DFT results

PbSO3 (P21/m) was studied in HSE06@PBE, where its computed minimum direct band gap equals 4.433 eV.